First-principles data

* densified glassy SiO2, one CO2 molecule, site of lowest insertion energy in one supercell, nearest atom of the unperturbed glass 2.01 Å from its center, tightest contact C–O 2.47 Å, thermal motion neglected: r2SCAN+rVV10 (remark: the glass is a bond-switching model) harmonic wavenumber of the guest with the glass held still (highest mode) 2410 cm-1, harmonic wavenumber of the guest with the glass held still (2nd highest mode) 1350 cm-1, harmonic wavenumber of the guest with the glass held still (3rd highest mode) 630 cm-1, harmonic wavenumber of the guest with the glass held still (4th highest mode) 610 cm-1, harmonic wavenumber of the guest with the glass held still (5th highest mode) 250 cm-1, harmonic wavenumber of the guest with the glass held still (6th highest mode) 240 cm-1